At the MACE-MPA-0 (machine-learned potential) level, Cu7Ag2NiIr2 (space group Pmm2) (remark: without LO-TO splitting) shows a highest-frequency Γ mode without LO–TO splitting of 211 cm⁻¹.
According to PBE+D3, Pb3Cd5Te8 (space group Cm) has an electron band mass of 0.21 m_e.
At the RPBE level, an isolated sheet of Nb5S8 (+0.8% equibiaxial in-plane strain) (remark: doubtful) shows a density of states N(E) averaged over approximately E_F ± 0.2 eV of 0.377 states/eV per atom.
At the PBEsol level, AlInAsP (space group Pmm2) (-3% (001) biaxial strain, out-of-plane dimension fixed) shows an electron band mass of 0.29 m_e.